Computed values

Calculations on Ni_Rh in Rh2ScSi2 [I4/mmm, No. 139] (1 out of 10) with TM (remark: doubtful: it includes the strain energy of another functional's geometry) yield a ΔE_sub of 0.75 eV. With MACE-MPA-0 (machine-learned potential), we obtain for Zn_Al (next to 6 Cu) in Al5Cu7Ti [C2, No. 5] (1 out of 10) a ΔE_sub of 0.48 eV.